Ag-Cu compound Ag₂Cu₅ (R3̄m) by DFT (PBEsol) → elastic stiffness coefficient c33 238.5 GPa, elastic stiffness coefficient c44 39.51 GPa, Poisson's ratio (Hill) 0.359, polycrystalline longitudinal sound velocity 4.631 km s⁻¹, polycrystalline transverse sound velocity 2.174 km s⁻¹, elastic Debye temperature θD 309.5 K
Nb-Ni compound Nb₃Ni (Pm3̄n), Fe_Ni center, sublattice concentration 1/8 by r2SCAN-L → average DOS within approximately ±0.4 eV of the Fermi level 1.091 states/eV per atom
cobalt vanadium sulfide CoVS₃ (P2₁/m), (1 0 0) surface plane, 11.6 Å thick film by GAM → electron affinity (EA) 5.59 eV
BeCu₂SiTe₄ (I4̄2m), Se_Te center, sublattice concentration 1/16 by DFT (PBEsol) → substitution energy E_sub -0.41 eV
Pd2Al, (001) film, about 15 Å thick, with Au for the outermost Pd by hybrid DFT (HSE06) (remark: doubtful) → average DOS within approximately ±0.2 eV of the Fermi level 0.256 states/eV per atom
molybdenum tetrabromide (MoBr₄) (C2/m), neutral V_Mo center, Mo-rich case, periodic cell with 30 atoms by rVV10 (remark: doubtful: the cell, or its vacuum, may be too small for this result) → formation energy E_f 2.88 eV
Ba-Ca-Mg-Sn compound BaCa₂Mg₂Sn₂ (R3̄m), Zn_Mg center, sublattice concentration 1/8 by r2SCAN+rVV10+SOC → average DOS within approximately ±0.4 eV of the Fermi level 0.205 states/eV per atom
Zr2S3Se, Cl substituting for S (site 1 of 3) in a sheet, 1 in 18 by optPBE-vdW (remark: doubtful: it includes the strain energy of another functional's geometry) → substitution energy E_sub -0.39 eV
Ba₃NiRu₂Ir₃Sb₂As₄ (P1) by r2SCAN+rVV10 (remark: doubtful: it includes the strain energy of another functional's geometry) → energy relative to the composition-weighted average of Ba₃NiRu₂Ir₃As₆ and Ba₃NiRu₂Ir₃Sb₆ in their F222 forms 13.25 meV atom⁻¹
Co5Pt6Ni (Immm) by MACE-MPA-0 (machine-learned potential) → frequency of the lowest Γ-point optical mode (negative values denote imaginary frequencies) 83.82 cm^-1
Ni-Cu-Al compound Ni₃CuAl₂ (Cmmm), (1 0 0) surface plane, 5.2 Å thick film by DFT-LDA (remark: doubtful: it includes the strain energy of another functional's geometry) → E_surf 2.68 J/m2
strontium copper platinum oxide Sr₃CuPtO₆ (C2/c) by DFT (PBEsol) (remark: not the ground state) → theoretical maximum gap around the Fermi energy 1.319 eV, theoretical ε(lowest unoccupied) − ε(highest occupied) 0.304 eV
RaTe (Fm-3m), (110) surface, 12.6 Å film by N12-SX → electron affinity (EA) 1.91 eV
hafnium platinum selenide HfPt₃Se₈ (C2/m) by HSE06+D3 → theoretical smallest valence-to-conduction band gap at the same k-point 1.093 eV
lanthanum yttrium oxide (LaYO₃) (P6̄m2), neutral V_Y center, supercell size: 30 atoms, reference: pure elements by hybrid DFT (HSE06) (remark: doubtful: it includes the strain energy of another functional's geometry) → formation energy E_f 14.06 eV
Mo-Cr-Rh compound MoCr₃Rh₄ (I4/mmm) by DFT (PBEsol) (remark: not the ground state) → volume per atom 12.9 Å3/atom
Cd3S2Se (Fdd2), Sb substituting for Se, 1 in 4 by SevenNet-0 (machine-learned potential) → substitution energy E_sub 1.47 eV
In₃Se₂S₂ (R3m), neutral V_In center (site 2 of 4), 28-atom supercell by r2SCAN+rVV10 → average DOS within approximately ±0.4 eV of the Fermi level 0.151 states/eV per atom
scandium rhodium nickel boride ScRh₂NiB (P4/mmm), neutral V_Rh center, supercell size: 30 atoms, reference: pure elements by r2SCAN-L (remark: doubtful: it includes the strain energy of another functional's geometry) → formation energy E_f 1.55 eV
cadmium telluride (CdTe), Ni_Cd center, sublattice concentration 1/16 by DD-RSH-CAM → net μ_spin per cell 2 μ_B, highest spin magnetic moment among all atomic sites 1.774 μ_B
Cd₃Zn₂S₃Te₂ (Cm), (0 1 0) surface plane, 6.3 Å thick film by PET-OMat-S (machine-learned potential) → E_surf 0.27 J/m2
L12 YPd3 (Pm-3m), (111) surface, 9.4 Å film by MS1 (remark: doubtful: it includes the strain energy of another functional's geometry) → E_surf 1.46 J/m2
Mn-Pd compound MnPd₁₀ (C2/m) by DFT (PBEsol) → volume per atom 14.5 Å3/atom
Ta-Nb-Ru compound TaNb₆Ru₇ (C2/m), (1 1 0) surface plane, 8.5 Å thick film by hybrid DFT (HSE06) → work function 4.19 eV